compound	space group	case	method	remark	result
aqueous cleavage of the Si-O bond of Si(OH)-O at a corner of the prism Si6O9, on the edge between its two triangles, whose other corners bear H (a cluster model of SiO2) by F⁻	-	with 3 extra explicit water molecules and 1 M etchant, via an associative route	ωB97M-V/C-PCM//B3LYP-D4	this method missed its lab check	Gibbs energy change ΔG for forming the prereaction complex from the separated reactants at 25 °C 12.2 kJ mol⁻¹; relative Gibbs energy of TS1 (Si-F formation, 25 °C, separated reactants taken as zero) 37.7 kJ mol⁻¹; ΔGIM relative to the sum of the isolated reactants (adduct intermediate, T = 25 °C) 12.5 kJ mol⁻¹; ΔG of TS2 vs. separated reactants (Si–O cleavage, 25 °C) 52.6 kJ mol⁻¹; ΔG(separated reactants → product complex) at 25 °C 13.1 kJ mol⁻¹
GaAs (F-43m) with Ge on 1.56% of the As sites (3.4×10²⁰ cm⁻³)	-	periodic array of neutral dopants, at the undoped r2SCAN lattice, no spin-orbit coupling	r²SCAN	the same calculation in HSE06 missed its lab check	calculated Δ(EC − EV) on doping for the host-like band edges -0.041 eV
Pt segregant at the N-terminated Cu(111)/TiN(111) coincidence interface	-	substitution at the most compressed Cu site, coverage one solute per 0.66 nm², 4 and 3 surface cells matched, relative rotation 30°, TiN strained -2.4% and -2.4%	r²SCAN	not checked against measurements; an idealized interface, with no sites tried inside the TiN	segregation energy ΔE_seg from a bulk Cu substitutional site (negative if bound) 0.66 eV
a-Al₂O₃/β-Ga₂O₃(2̄01)	-	O atom (bonded to 1 Al at 1.81 Å and 3 Ga at 2.02 to 2.12 Å; 1.3 Å into the β-Ga2O3 from the interface) in a stack	PBEsol ΔSCF on HSE06 geometries	atoms' shifts narrowly missed their lab check; one small model of the interface; the glass has partly ordered	O 1s photoemission peak shift on the binding-energy scale, measured from the mean position inside the β-Ga₂O₃ 0.13 eV; initial-state part of the O 1s shift (relative to the mean line inside the β-Ga2O3) -0.08 eV; final-state (screening) part of the O 1s shift (relative to the mean line inside the β-Ga2O3) 0.21 eV
Mo(321): SiHSiH* → 2 SiH*	-	-	r2SCAN+rVV10//rev-vdW-DF2	not checked against measurements	reaction energy at infinite separation of the adsorbed species -0.28 eV
water-solvated Ge(OH)₃-OSi(OH)₃	-	unreacted, with the bond to be attacked shown as a dash	ωB97M-V/SMD//B3LYP-D4	-	Wiberg bond order (WBO) of the germanium–oxygen bond to the leaving group 0.70; charge of the central Ge in Knizia's intrinsic atomic orbital scheme 1.81 e; q_IAO(leaving O) -0.99 e; orbital energy of the HOMO -11.468 eV; ε_LUMO (orbital may be diffuse) 0.370 eV
cubic elemental rhodium	Fm3̄m, cubic	Al-Al pair (Al on Rh's site), 4.66 Å pair in a 108-site cell, parent sites 4.66 Å apart, 2 host atoms common to both first shells	RPBE on rescaled r2SCAN geometries	the same calculation in r2SCAN missed its lab check on indium's pairs in Cu and Ag	E_bind (> 0 attractive, < 0 repulsive) -0.026 eV
diamond cubic elemental silicon	-	In_Si–V_Si center, charge state +1	r²SCAN	such values missed their lab check; one k-point can split like atoms by about 0.3 eV; the frozen core may make Si's shifts 10 to 20% too large	initial-state Si 2p core-level binding energy shift relative to the pristine crystal, averaged over 4 atoms at 2.9 Å from the defect center (lower value of 2 inequivalent site types at that distance) 0.47 eV; initial-state ΔEB(Si 2p) w.r.t. perfect crystal (avg. of 2 atoms at r = 2.9 Å from defect center, higher-valued of 2 site types at this r) 0.58 eV; initial-state Si 2p core-level shift (CLS) in binding energy vs. pristine bulk, mean over 3 atoms 4.0 Å from the defect centre 0.17 eV; initial-state Si 2p core-level shift (CLS) in binding energy vs. pristine bulk, mean over 6 atoms 4.8 Å from the defect centre 0.30 eV
B3 aluminium arsenide	-	Ta_Al center, charge q = 0, 2S = 2, n_def = 1×10²⁰ cm⁻³	HSE06 (partly with r2SCAN force constants) + T-matrix and Boltzmann transport	the same calculation in r2SCAN missed its lab check; leaves out scattering by the defect's spin or reorientation	κ_lat at 300 K with the defects modeled as pure mass disorder 32.8 W/mK; phonon thermal conductivity at 300 K with defect-induced force-constant changes but no mass difference 56.7 W/mK
CoAl(110) slab with one Si atom substituted at the Al site 2.1 Å below its Al/Co-terminated surface	-	-	BEEF-vdW on rescaled rev-vdW-DF2 geometries	the same calculation in rev-vdW-DF2 missed its lab check on pure metals	ΔE_sub (Si from Si(s), Al to Al(s)) -0.24 eV; segregation energy ΔE_seg referenced to a like site 4.1 Å beneath the surface (negative values favour this site) -0.22 eV
N-doped amorphous In-Ga-O (one N_O, In:Ga = 1:2)	-	for EF at the conduction band minimum and ½N₂ and ½O₂ reservoirs, at the oxygen site formerly bound to gallium at 1.86, 1.87 and 2.06 Å	r²SCAN	a learned potential made the glass; not checked against measurements, and a related check on crystals missed; one site in one model	defect formation energy E^f[X^q] for q = +1 5.76 eV; defect formation energy E^f[X^q] for q = -1 3.91 eV
HCl-induced splitting of TaO(OH)₂-OTaO(OH)₂ (Ta₂O₅ model cluster) at its Ta–O bond under aqueous conditions	-	3 additional explicit water molecules, 1 M preassociated etchant, incoming ligand binds to the metal first	r2SCAN-D4/SMD//B3LYP-D4	this method missed its lab check; rough, as its top isn't a saddle; the metal has fewer neighbors than in many solids, so may react far more easily than its film; the metal may hold too few waters; ωB97M-V's barriers on metals are below measured ones; forms with a further bridge, which can be much lower, were left out	ΔG‡(25 °C, largest rise from reactants or any earlier minimum) 37.4 kJ mol⁻¹; log10 of the per-bond transition state theory rate in s⁻¹ at 25 °C with 1 M preformed etchant complex 6.2
an extra Al atom in amorphous Y2O3	-	charge +1, Fermi level at mid-gap, mean over cells' lowest sites	HSE06 on r2SCAN geometries	not checked against measurements; a learned potential made the glass; charge or spin leaves the guest in some cells; the glass settled further in some cells	solution energy relative to a free Al atom -4.60 eV
Mo in place of one Ni atom 0.1 Å below the Ni/Si-terminated NiSi(010) surface	-	axes b < a < c	rev-vdW-DF2	-	Mo z-coordinate relative to the top atoms of the clean slab (positive towards vacuum) 0.28 angstrom; Mo displacement from the ideal lattice site 0.51 angstrom; r(Mo–nearest Si) 2.38 angstrom; r(Mo–nearest Ni) 2.73 angstrom; Bader charge of the molybdenum atom 0.18 e; maximal displacement magnitude among host atoms 0.26 angstrom
dissociative electron attachment to gas-phase SiHI yielding SiI⁻ + H	-	-	ωB97M-V//ωB97X-D3(BJ)	not checked against measurements	Eth (thermochemical, 0 K) 1.67 eV
a-In-Ga-O (cation ratio In:Ga = 1:1)	-	O atom (bonded to 2 In and 2 Ga; 3.77 Å from the defect) at interstitial H (charge +1; as a hydroxyl; nearest metals Ga at 2.4 Å, In at 2.7 Å, Ga at 2.8 Å, In at 2.9 Å and In at 3.1 Å)	r²SCAN	not checked against measurements; a learned potential made the glass; includes a lasting rearrangement of the glass; without the cell's charged background, about 0.2 eV higher per unit of positive charge; with the core hole its sign may differ	O 1s binding energy shift without final-state effects, relative to the O average in the defect-free film 0.19 eV; defect-induced initial-state shift in the O 1s binding energy of the same atom 0.26 eV
gas-phase dissociation ReO(NMe2)⁻ → Re(NMe2)⁻ + O	-	-	ωB97M-V//ωB97X-D3(BJ)	not checked against measurements	dissociation energy at 0 K 7.34 eV
pristine (100) surface of TiN	-	reaction [C2H3O2]* + RuCp2 → C5H5* + [C2H3O2]Ru(C5H5)* (RuCp2 = bis(cyclopentadienyl)ruthenium) at a full inhibitor layer of acetic acid (bound by AcOH → C2H3O2* + ½ H2; 5.6 per nm²), A = 1.78 nm², P = 10 Pa	transition-state theory on r2SCAN+rVV10	not checked against measurements; from a constrained structure, not a true saddle; with estimated vibrations	Ea(from adsorbed state, 250 °C) in the Arrhenius rate law 3.94 eV; lg(A/s⁻¹) for the forward reaction of the adsorbed reactant, T = 250 °C 12.8; log10[k(250 °C)/s⁻¹] for the adsorbed precursor state reacting -25.2; base-10 logarithm of the reactive sticking coefficient, 250 °C -37.3
aqueous [AlF(OH)(H2O)4]⁺	-	octahedral, singlet	ωB97M-V/SMD//B3LYP-D4 with 12 explicit outer waters	-	net IAO charge on the outer-sphere waters 0.38 e
gas-phase dissociative ionization e⁻ + TiCpMe → TiMe⁺ + Cp + 2 e⁻	-	-	r2SCAN-D4//ωB97X-D3(BJ)	not checked against measurements	Eth (thermochemical, 0 K) 10.69 eV
Langmuir–Hinshelwood step cyclo[C(CH(CH₃)₂)CHCHC(CH₂)CHCH](a) + O(a) → cyclo[C(C(CH₃)₂)CHCHC(CH₂)CHCH](a) + OH(a) over Ru(0001)	-	-	r2SCAN+rVV10//rev-vdW-DF2	not checked against measurements	reaction energy at infinite separation of the adsorbed species 0.44 eV
clean (0001) surface of AlN with aluminum adatoms in a 2×2 pattern	-	reaction Al(CH3)3(g) → Al(CH3)2* + CH3* (dissociative adsorption; Al(CH3)2 goes to the Al rest atom and CH3 to the Al adatom) at an adatom and the nearest rest atom (bare Al and bare Al), computational cell spanning 1.00 nm^2	RPBE//r2SCAN+rVV10	not checked against measurements	ΔE from reactants at infinite separation to product -1.49 eV
an isolated pair of neutral Li and W atoms	-	lowest electronic state found, head-on collision, by centre-of-mass energy	scalar-relativistic CCSD(T)	not checked against measurements; lacks spin-orbit coupling, which matters here; less sure, as one determinant describes the pair poorly	minimum internuclear distance at a collision energy of 1 eV 1.749 angstrom; minimum internuclear distance at a collision energy of 3 eV 1.581 angstrom
(111) facet of CaF₂	-	reaction CaCl2* → Ca vacancy + CaCl2(g) at a top Ca atom (originally bonded to 7 F), in-plane supercell area: 1.52 nm2	r2SCAN+rVV10	not checked against measurements	etch product desorption energy 6.39 eV
dissociative electron attachment to gas-phase NbF₂Cl₃ yielding NbFCl₃⁻ + F	-	-	r2SCAN-D4//ωB97X-D3(BJ)	not checked against measurements	Eth (thermochemical, 0 K) 2.86 eV
amorphous In-Ga oxide (In:Ga = 1:5)	-	O atom (of a hydroxyl; neighbours Ga at 1.91 Å (which has 4 O), Ga at 1.97 Å (5 O); H at 0.999 Å; 1.0 Å from the defect) at interstitial H (charge +1; as a hydroxyl; nearest metals Ga at 2.3 Å, Ga at 2.4 Å, Ga at 2.5 Å, In at 3.1 Å and In at 3.2 Å)	r²SCAN	such values missed their lab check; a learned potential made the glass	nuclear quadrupole coupling constant C_Q of ¹⁷O 4.92 MHz; quadrupole asymmetry parameter η 0.78
cubic scandium trialuminide	Pm3̄m, cubic	Clᵢ center, HCl/H₂ atmosphere at 1 bar per gas, in the absence of compound formation	r²SCAN	not checked against measurements	log₁₀ solubility of Cl (Cl/host atomic ratio) at 100 °C -62.3; log₁₀ solubility of Cl (Cl/host atomic ratio) at 400 °C -36.3; log₁₀ solubility of Cl (Cl/host atomic ratio) at 800 °C -24.1
hydroxyl-covered α-Al₂O₃(0001) surface bearing 15.3 bridging OH groups nm⁻²	-	reaction O-H* + O-AlEt2* → (O)2AlEt* + C2H6 (later ligand exchange; following O-H* + AlEt3 → O-AlEt2* + C2H6; the grafted Al is bonded to one O and one OH of the surface), 1.37 nm² simulation cell	rev-vdW-DF2//r2SCAN+rVV10	not checked against measurements	reaction energy with products at infinite separation -1.07 eV; reaction energy with products still adsorbed -1.31 eV; E_des of the gaseous product 0.24 eV
a-InGaZnO (In:Ga:Zn = 3:1:2)	-	O atom (bonded to 3 In; to 3 In and 1 Zn without the defect; 2.46 Å from the defect) at an O vacancy holding one H (charge -1; as H on metal; the missing O was bonded to 2 In and 1 Ga; nearest metals Ga at 1.8 Å, In at 2.2 Å, In at 2.4 Å, Ga at 3.4 Å and Zn at 3.5 Å)	r²SCAN	such values missed their lab check; a learned potential made the glass; it may ionize in a larger cell; metals trap two of the electrons, and in HSE06 such forms are almost never as stable as charge +1	nuclear quadrupole coupling constant C_Q of ¹⁷O 3.88 MHz; quadrupole asymmetry parameter η 0.61
adsorbate-free Ir(111)	-	Xe atom (bonded to Ir of the surface) of reacted XeF2 (split into Xe (on Ir) and 2 × F (on Ir)), coverage 0.98 × 10¹⁴ cm⁻²	RPBE ΔSCF on r2SCAN+rVV10 geometries	its lab check passed, but had no case like this; other products may be lower	Xe 3d5/2 binding energy (referenced to the Fermi level, calibrated to one measured line) 669.16 eV
pair of neutral H and Ir atoms in vacuum	-	lowest-energy state found, ratio of the interatomic potential to the unscreened nuclear repulsion	scalar-relativistic r2SCAN	not checked against measurements	φ(r = 0.3 Å) 0.139; φ(r = 0.35 Å) 0.111; φ(r = 0.4 Å) 0.0902
the gas-phase dissociative ionization e⁻ + ReO2 → ReO⁺ + O + 2 e⁻	-	-	r2SCAN-D4//ωB97X-D3(BJ)	not checked against measurements; a ground state's spin is unsure	Eth (thermochemical, 0 K) 15.51 eV